DFT results

Q: What does PET-OMat-S (machine-learned potential) give for Hf3Zr3GaSb2 (P-62m)?
A: The incompressibility is 114 GPa.

Q: What does r2SCAN give for the Va_{W}⁰ defect in InPd₆W (P4/mmm) (32-atom simulation cell)?
A: The avg. 1NN radial relaxation around the defect (+ outward, − inward) is 0.025 angstrom and the max. displacement of host atoms is 0.067 angstrom.

Task: estimate the HSE06 result for Hf substituting for Ta (site 2 of 3) in ZrTaC2 (P3m1) (1 in 9).
Answer: substitution energy -0.7 eV

Q: What does r2SCAN give for Ca4PAsBr2 (P2/m)?
A: The calculated maximum bandgap in the neighbourhood of the Fermi energy is 1.788 eV and the calculated electronic gap between occupied and empty levels is 1.788 eV.

Task: estimate the HSE06 result for Mo substituting for Nb in WC-type NbN (P-6m2) (25% Mo).
Answer: near-Fermi-level density of states (DOS, window half-width ≈ 0.4 eV) 0.203 states/eV per atom

Task: estimate the PBEsol result for Bi₂BaS₆ (C2/m).
Answer: calculated electronic band gap 0.0 eV

Q: What does HSE12s give for the (010) surface of NbPdSi (Pnma) (5.6 Å film)?
A: The WF is 4.4 eV.

Q: What does rVV10 give for HfTiV2Se8 (C2/m)?
A: The near-Fermi-level density of states (DOS, window half-width ≈ 0.4 eV) is 0.549 states/eV per atom, the spin polarization near the Fermi level is 60.48 % and the largest atomic spin magnetic moment is 1.209 μ_B.

Q: What does r2SCAN give for the Al₃RhS₆(112̄0) surface (R3̄) (9.0 Å thick film)?
A: The electron affinity (EA) is 5.8 eV.

Q: What does HSE06 give for the (100) surface of Ni7As2Te (I4/mmm) (7.6 Å film)?
A: The calculated electronic band gap is 0.0 eV.

Q: What does r2SCAN+rVV10 give for an isolated sheet of PtSn₂Hf₂Se₁₀ (Cm) (thickness 1 layer)?
A: The calculated min. direct gap is 1.391 eV.

Q: What does HSE06 give for the Se_{Sb} defect in Al₂In₂As₃Sb (P3m1) (sublattice concentration 1/4)?
A: The calculated maximum bandgap in the neighbourhood of the Fermi energy is 0.839 eV and the calculated electronic gap between occupied and empty levels is 0.000 eV.